Relaxed structures from a DFT study of these cases:
- Ga in place of one Si atom in the top plane of the Si-terminated ZrSi2(021) surface; axes c < a < b
- Ga in place of one Si atom 0.4 Å below the Si-terminated ZrSi2(021) surface; axes c < a < b
- Ga in place of one Si atom 5.3 Å below the Si-terminated ZrSi2(021) surface; axes c < a < b
- Ga in place of one Si atom 5.6 Å below the Si-terminated ZrSi2(021) surface; axes c < a < b

They can include metastable forms, forms that only their symmetry keeps from distorting, and reference structures, such as a clean host or a free molecule. Many lattices were held, and may come from another functional. Learned potentials proposed many of the starting structures, and made any amorphous part.

A slab (1 Ga, 31 Si and 16 Zr atoms), relaxed in rev-vdW-DF2 with the first 16 atoms held:
48
Lattice="8.4584 0 0 -1.6152 7.2137 0 0 0 25.7" pbc="T T F"
Si 7.926 1.775 5.5
Si 7.119 5.381 5.5
Si 4.59 1.028 5.852
Si 3.782 4.634 5.852
Zr 1.922 0.43 6.544
Zr 1.115 4.037 6.544
Zr 6.049 3.248 6.8
Zr 5.241 6.855 6.8
Si 3.381 2.651 7.493
Si 2.574 6.258 7.493
Si 0.045 1.904 7.844
Si -0.763 5.511 7.844
Si 6.331 1.417 8.789
Si 5.524 5.024 8.789
Si 2.995 0.67 9.141
Si 2.187 4.277 9.141
Zr 0.325 0.072 9.843
Zr -0.481 3.68 9.844
Zr 4.46 2.893 10.142
Zr 3.653 6.5 10.142
Si 1.799 2.299 10.798
Si 0.992 5.905 10.799
Si 6.897 1.546 11.131
Si 6.084 5.152 11.132
Si 4.76 1.067 12.13
Si 3.937 4.67 12.131
Si 1.395 0.312 12.458
Si 0.591 3.921 12.46
Zr 6.386 3.324 13.113
Zr 5.575 6.934 13.113
Zr 2.871 2.527 13.423
Zr 2.059 6.157 13.424
Si 0.203 1.935 14.09
Si -0.609 5.554 14.085
Si 5.377 1.207 14.494
Si 4.583 4.815 14.481
Si 2.409 4.325 15.404
Si 3.245 0.732 15.485
Si 7.43 3.558 15.795
Si 6.623 7.166 15.809
Zr 4.74 2.987 16.428
Zr 3.944 6.538 16.423
Zr 1.256 2.194 16.673
Zr 0.467 5.768 16.663
Si 7.101 1.588 17.3
Si 6.331 5.205 17.308
Si 2.631 4.376 17.749
Ga 3.382 0.76 17.997

A slab (1 Ga, 31 Si and 16 Zr atoms), relaxed in rev-vdW-DF2 with the first 16 atoms held:
48
Lattice="8.4584 0 0 -1.6152 7.2137 0 0 0 25.7" pbc="T T F"
Si 7.926 1.775 5.5
Si 7.119 5.381 5.5
Si 4.59 1.028 5.852
Si 3.782 4.634 5.852
Zr 1.922 0.43 6.544
Zr 1.115 4.037 6.544
Zr 6.049 3.248 6.8
Zr 5.241 6.855 6.8
Si 3.381 2.651 7.493
Si 2.574 6.258 7.493
Si 0.045 1.904 7.844
Si -0.763 5.511 7.844
Si 6.331 1.417 8.789
Si 5.524 5.024 8.789
Si 2.995 0.67 9.141
Si 2.187 4.277 9.141
Zr 0.323 0.072 9.843
Zr -0.485 3.679 9.843
Zr 4.458 2.891 10.142
Zr 3.653 6.502 10.142
Si 1.795 2.295 10.803
Si 0.987 5.905 10.804
Si 6.899 1.546 11.132
Si 6.086 5.151 11.132
Si 3.947 4.673 12.132
Si 4.775 1.07 12.15
Si 1.398 0.312 12.446
Si 0.59 3.921 12.447
Zr 6.39 3.326 13.114
Zr 5.582 6.933 13.112
Zr 2.869 2.535 13.412
Zr 2.065 6.15 13.404
Si 0.187 1.936 14.122
Si -0.611 5.549 14.107
Si 5.421 1.215 14.531
Si 4.584 4.817 14.482
Si 3.231 0.72 15.405
Si 2.399 4.333 15.393
Si 7.451 3.595 15.801
Si 6.651 7.14 15.794
Zr 4.691 2.989 16.44
Zr 3.903 6.515 16.445
Zr 1.321 2.184 16.656
Zr 0.488 5.8 16.671
Si 6.335 5.205 17.333
Ga 7.111 1.593 17.447
Si 3.478 0.782 17.738
Si 2.625 4.376 17.733

A slab (1 Ga, 31 Si and 16 Zr atoms), relaxed in rev-vdW-DF2 with the first 16 atoms held:
48
Lattice="8.4584 0 0 -1.6152 7.2137 0 0 0 25.7" pbc="T T F"
Si 7.926 1.775 5.5
Si 7.119 5.381 5.5
Si 4.59 1.028 5.852
Si 3.782 4.634 5.852
Zr 1.922 0.43 6.544
Zr 1.115 4.037 6.544
Zr 6.049 3.248 6.8
Zr 5.241 6.855 6.8
Si 3.381 2.651 7.493
Si 2.574 6.258 7.493
Si 0.045 1.904 7.844
Si -0.763 5.511 7.844
Si 6.331 1.417 8.789
Si 5.524 5.024 8.789
Si 2.995 0.67 9.141
Si 2.187 4.277 9.141
Zr 0.324 0.072 9.845
Zr -0.486 3.678 9.846
Zr 4.458 2.891 10.142
Zr 3.652 6.501 10.143
Si 1.792 2.296 10.805
Si 0.984 5.901 10.807
Si 6.896 1.542 11.132
Si 6.083 5.155 11.133
Si 4.764 1.064 12.143
Si 3.934 4.671 12.12
Si 1.403 0.318 12.434
Si 0.587 3.922 12.446
Zr 6.376 3.323 13.104
Zr 5.579 6.93 13.121
Zr 2.87 2.533 13.413
Zr 2.063 6.15 13.417
Si 0.19 1.93 14.111
Si -0.629 5.559 14.139
Si 5.392 1.202 14.529
Si 4.555 4.805 14.471
Si 3.196 0.722 15.414
Si 2.375 4.314 15.401
Si 7.429 3.574 15.667
Si 6.641 7.169 15.775
Zr 4.683 2.993 16.44
Zr 3.911 6.498 16.445
Zr 1.267 2.183 16.657
Zr 0.486 5.801 16.675
Si 6.27 5.162 17.309
Si 2.633 4.379 17.734
Si 3.51 0.792 17.752
Ga 7.426 3.088 18.201

A slab (1 Ga, 31 Si and 16 Zr atoms), relaxed in rev-vdW-DF2 with the first 16 atoms held:
48
Lattice="8.4584 0 0 -1.6152 7.2137 0 0 0 25.7" pbc="T T F"
Si 7.926 1.775 5.5
Si 7.119 5.381 5.5
Si 4.59 1.028 5.852
Si 3.782 4.634 5.852
Zr 1.922 0.43 6.544
Zr 1.115 4.037 6.544
Zr 6.049 3.248 6.8
Zr 5.241 6.855 6.8
Si 3.381 2.651 7.493
Si 2.574 6.258 7.493
Si 0.045 1.904 7.844
Si -0.763 5.511 7.844
Si 6.331 1.417 8.789
Si 5.524 5.024 8.789
Si 2.995 0.67 9.141
Si 2.187 4.277 9.141
Zr 0.313 0.073 9.806
Zr -0.491 3.677 9.84
Zr 4.461 2.894 10.137
Zr 3.655 6.5 10.138
Si 1.797 2.31 10.79
Si 0.994 5.893 10.791
Si 6.902 1.532 11.146
Si 6.106 5.174 11.146
Si 4.727 1.062 12.136
Si 3.96 4.675 12.134
Ga 1.383 0.312 12.456
Si 0.575 3.918 12.461
Zr 6.367 3.322 13.121
Zr 5.527 6.925 13.142
Zr 2.871 2.574 13.429
Zr 2.079 6.118 13.431
Si 0.174 1.949 14.104
Si -0.626 5.529 14.103
Si 5.355 1.21 14.509
Si 4.556 4.806 14.513
Si 3.175 0.716 15.392
Si 2.39 4.325 15.433
Si 7.406 3.556 15.804
Si 6.593 7.162 15.821
Zr 4.698 2.948 16.482
Zr 3.887 6.562 16.475
Zr 1.26 2.179 16.679
Zr 0.452 5.784 16.679
Si 7.114 1.597 17.334
Si 6.307 5.194 17.332
Si 3.41 0.765 17.737
Si 2.606 4.376 17.767

A slab (1 Ga, 31 Si and 16 Zr atoms), relaxed in rev-vdW-DF2 with the first 16 atoms held:
48
Lattice="8.4584 0 0 -1.6152 7.2137 0 0 0 25.7" pbc="T T F"
Si 7.926 1.775 5.5
Si 7.119 5.381 5.5
Si 4.59 1.028 5.852
Si 3.782 4.634 5.852
Zr 1.922 0.43 6.544
Zr 1.115 4.037 6.544
Zr 6.049 3.248 6.8
Zr 5.241 6.855 6.8
Si 3.381 2.651 7.493
Si 2.574 6.258 7.493
Si 0.045 1.904 7.844
Si -0.763 5.511 7.844
Si 6.331 1.417 8.789
Si 5.524 5.024 8.789
Si 2.995 0.67 9.141
Si 2.187 4.277 9.141
Zr -0.491 3.676 9.846
Zr 0.324 0.075 9.85
Zr 4.456 2.918 10.12
Zr 3.66 6.477 10.121
Si 1.798 2.301 10.81
Si 0.992 5.903 10.811
Si 6.862 1.539 11.138
Si 6.081 5.152 11.142
Ga 4.655 1.045 12.108
Si 3.939 4.673 12.151
Si 1.373 0.313 12.474
Si 0.559 3.914 12.467
Zr 6.36 3.33 13.134
Zr 5.558 6.924 13.135
Zr 2.823 2.558 13.453
Zr 2.029 6.112 13.454
Si 0.168 1.936 14.104
Si -0.64 5.54 14.098
Si 5.34 1.2 14.503
Si 4.557 4.813 14.528
Si 3.187 0.717 15.428
Si 2.381 4.325 15.443
Si 7.388 3.552 15.829
Si 6.58 7.16 15.827
Zr 4.686 2.944 16.488
Zr 3.877 6.562 16.49
Zr 1.25 2.173 16.685
Zr 0.439 5.785 16.682
Si 7.104 1.589 17.338
Si 6.295 5.197 17.341
Si 3.393 0.762 17.769
Si 2.588 4.372 17.774
